dried amorphous SiO2 substrate with exposed, strained silicon sites and 1.4 × 10¹⁴ free OH groups per cm², intact adsorbed MgCp2, coverage 0.69 per nm² by r2SCAN on r2SCAN+rVV10 geometries (remark: one small patch, and a learned potential made the glass; the surface is metastable, as it has a lower form; partly dissociated, with a bond stretched by over 18%; at best metastable, as a reacted form is lower) => vacuum-level shift upon adsorption (vs. the adsorbate-free surface) -0.85 eV